First-principles data

With r²SCANh, we obtain for La<sub>4</sub>Sb<sub>2</sub>O<sub>9</sub> (space group P1) a total (electronic + ionic) dielectric constant of 11.1.

With r²SCANh, of the electrons alone, at long wavelengths, we obtain for La<sub>3</sub>SbO<sub>7</sub> (space group Cmcm) a linear birefringence of 0.030 and a n of 1.996.

With DFT-r2SCAN, we obtain for Ti<sub>3</sub>ON<sub>3</sub> (space group I-43m) a bulk modulus B of 176 GPa.

With DFT-r2SCAN, we obtain for ScTi2Sn (space group Cmcm) a CIELAB a* − b* of -1.5.